Simulation summary

## Hf₂Co₂Au (No. 127)
r2SCAN+rVV10 results
remark: doubtful: it includes the strain energy of another functional's geometry
ΔEf: -0.35 eV atom⁻¹

## YAgPb₂S₄ (No. 10)
TPSS results
remark: doubtful: it includes the strain energy of another functional's geometry
ΔEf: -0.91 eV atom⁻¹

## CaPtH₄ (No. 71)
DFT (LDA) results
remark: doubtful: it includes the strain energy of another functional's geometry
ΔEf: -0.61 eV atom⁻¹

## Ag2HPS4 (P1)
DFT-PBEsol results
ΔEf: -0.19 eV atom⁻¹

## Fe₂PtNi (No. 139)
r2SCAN+rVV10 results
remark: doubtful: it includes the strain energy of another functional's geometry
ΔEf: -0.23 eV atom⁻¹

## Ta₃W₃Mo₂ (No. 71)
DFT-PBEsol results
ΔEf: -0.12 eV atom⁻¹

## Sc₂ZrIn (No. 119)
SCAN+rVV10 results
remark: doubtful: it includes the strain energy of another functional's geometry
ΔEf: -0.34 eV atom⁻¹

## Ta₂Ni₃Ge (No. 194)
DFT (r2SCAN) results
ΔEf: -0.33 eV atom⁻¹